Simulation summary

[r2SCAN+U] CrF₆KV (space group I-4m2): crystallographic density Dx = 3.22 g/cm3
[r²SCAN] O₄Pr₂ (space group C2/c): crystallographic density Dx = 6.35 g/cm3
[r²SCAN] GeNbO₆Y (space group P312): crystallographic density Dx = 5.32 g/cm3, decomposition energy (negative if stable) = 86 meV per atom, crystal binding energy relative to isolated atoms = 6.33 eV per atom
[r²SCAN] Al₂CaO₄ (space group Fd-3m): crystallographic density Dx = 3.49 g/cm3, crystal binding energy relative to isolated atoms = 6.13 eV per atom [expt.: Al2CaO4 (P21/c): density 2.98 g/cm³]
[r²SCAN] MnSbW (space group F-43m): crystallographic density Dx = 11.84 g/cm3, decomposition energy (negative if stable) = 413 meV per atom, crystal binding energy relative to isolated atoms = 4.32 eV per atom
[r²SCAN] YbF2 (space group Fm-3m): crystallographic density Dx = 8.22 g/cm3, decomposition energy (negative if stable) = -358 meV per atom, crystal binding energy relative to isolated atoms = 5.29 eV per atom [expt.: density 7.985 g/cm³ (cubic)]
[r2SCAN+D3] B₃F₄H₈Rb₃ (space group Imm2): crystallographic density Dx = 2.38 g/cm3, decomposition energy (negative if stable) = 15 meV per atom
[r²SCAN] BaO₄SiSr (space group Pnma): crystallographic density Dx = 5.09 g/cm3, decomposition energy (negative if stable) = -13 meV per atom, crystal binding energy relative to isolated atoms = 6.13 eV per atom
[r2SCAN+rVV10] Cl₂IZr (space group Amm2): crystallographic density Dx = 3.80 g/cm3, decomposition energy (negative if stable) = 16 meV per atom, crystal binding energy relative to isolated atoms = 4.28 eV per atom
[r²SCAN] La2PdH2O2 (space group I4/mmm): crystallographic density Dx = 6.20 g/cm3, decomposition energy (negative if stable) = 9 meV per atom, crystal binding energy relative to isolated atoms = 5.26 eV per atom
[r²SCAN] MoO₄Zn (space group I4₁/a): crystallographic density Dx = 5.55 g/cm3, decomposition energy (negative if stable) = 81 meV per atom, crystal binding energy relative to isolated atoms = 4.98 eV per atom [expt.: MoO4Zn (P-1): density 4.34 g/cm³]
[r2SCAN+U] CsV2P5O16 (space group Pc): crystallographic density Dx = 3.15 g/cm3, decomposition energy (negative if stable) = -9 meV per atom